silicon-I, C_i–Ge_Si complex, charge 0, Cs symmetry, local vibrational mode: the 2nd highest of 2, mainly a stretch of Si-C by HSE06 at r2SCAN's lattice -> harmonic mode frequency ω (64-site supercell, Brillouin zone sampled at one point) 956 cm⁻¹
4H-silicon carbide, O_i–C_i complex, 4H polytype, charge 0, C1 symmetry, local vibrational mode: the 2nd highest of 6 by RPBE at r2SCAN's lattice -> harmonic vibrational frequency 1060 cm⁻¹
alpha-quartz SiO2 in P3221, P on Si's site next to S on O's site, charge -1, C1 symmetry, local vibrational mode: the 2nd highest of 2 found about its light atoms, mostly of atoms other than the defect's P, in a phonon gap by r2SCAN (remark: its lab check passed, but had no case like this; further local modes may be missing) -> harmonic vibrational frequency 919 cm⁻¹
β-Si3N4(0001) functionalized with NH2 at 6.0/nm² and NH at 6.0/nm², band of the bend of NH bonded to two Si (the lower in wavenumber of 2 such; one mode per cell) at the reacting site before the step N-H* + Hf(NEtMe)4 → N-Hf(NEtMe)3* + HNEtMe, 1.5 nm² cell by PBEsol (remark: such values missed their lab check in r2SCAN+rVV10) -> harmonic frequency 821 cm⁻¹
hydroxylated m-HfO2(-111) with 2.3 terminal and 2.3 bridging OH groups per nm², band of the O-C stretch of CH3 bonded to O (the lower in wavenumber of 2 such; 2 modes per cell) at the reacting site after the step O-H* + Hf(OMe)4 → O-Hf(OMe)3* + MeOH, 1.3 nm² cell by rev-vdW-DF2 (remark: such values missed their lab check in r2SCAN+rVV10; the product may have lower forms) -> harmonic band position averaged over modes with intensities as weights 1016 cm⁻¹
Ge(100)-(2×1):H,OH (one of each per dimer, OH at the same end of every dimer in a row), band of the Hf-N stretch of N bonded to two C and Hf (mixed with the rock of CH3 bonded to N; skeletal bend at N bonded to two C and Hf; the 2nd highest in wavenumber of 3 such; one mode per cell) at the reacting site after the step O-H* + Hf(NEtMe)4 → O-Hf(NEtMe)3* + HNEtMe, 1.3 nm² cell by PBEsol (remark: the product may have lower forms) -> harmonic frequency 502 cm⁻¹
α-Al2O3 in R-3c, C on O's site next to interstitial H, charge -1, C1 symmetry, local vibrational mode: the highest of 4, mainly a stretch of C-H by HSE06 at r2SCAN's lattice -> harmonic vibrational frequency 3211 cm⁻¹
beta-gallium(III) oxide, H_i–Li_Ga complex, charge -1, at a 4-fold site of Ga, Cs symmetry, local vibrational mode: the 2nd highest of 2, a bend or wag of H across its bond to O by HSE06 at r2SCAN's lattice (remark: may lie within the host's longitudinal optical band) -> harmonic vibrational frequency 830 cm⁻¹
gaseous GaHFCl, name: chlorofluorohydridogallium by ωB97X-D3(BJ) -> harmonic frequency ω_1 (of 6 modes, lowest first) 173 cm⁻¹, harmonic frequency ω_2 (of 6 modes, lowest first) 446 cm⁻¹, harmonic frequency ω_3 (of 6 modes, lowest first) 468 cm⁻¹, harmonic frequency ω_4 (of 6 modes, lowest first) 601 cm⁻¹, harmonic frequency ω_5 (of 6 modes, lowest first) 700 cm⁻¹, harmonic frequency ω_6 (of 6 modes, lowest first) 2113 cm⁻¹
gaseous ZrI3⁺, singlet, cation of: zirconium triiodide by ωB97X-D3(BJ) -> harmonic frequency ω_1 (of 6 modes, lowest first) 54 cm⁻¹, harmonic frequency ω_2 (of 6 modes, lowest first) 55 cm⁻¹, harmonic frequency ω_3 (of 6 modes, lowest first) 56 cm⁻¹, harmonic frequency ω_4 (of 6 modes, lowest first) 242 cm⁻¹, harmonic frequency ω_5 (of 6 modes, lowest first) 317 cm⁻¹, harmonic frequency ω_6 (of 6 modes, lowest first) 318 cm⁻¹
InGaZnO4 (IGZO) in P2/m, N_O–Al_Ga complex, Ga and Zn ordered in rows, charge +2, C1 but nearly Cs symmetry, local vibrational mode: the 4th highest of 4 found about its light atoms, mainly a stretch of Al-N by r2SCAN (remark: its lab check passed, but had no case like this; the defect has a further local mode, which wasn't calculated; may lie within the host's longitudinal optical band) -> harmonic vibrational frequency 717 cm⁻¹, localised-mode wavenumber in the harmonic approximation for ¹⁵N rather than ¹⁴N on the defect's N site 711 cm⁻¹
GaN(0001) covered by 3/4 ML NH2 + 1/4 ML NH3 at Ga atop sites, band of the N-H stretch of hydrogen-bonded NH3 bonded to Ga (the 3rd highest in wavenumber of 3 such; 3 modes per cell), 1.0 nm² cell by rev-vdW-DF2 (remark: the slab has an unscreened polarization field) -> harmonic band position averaged over modes with intensities as weights 2922 cm⁻¹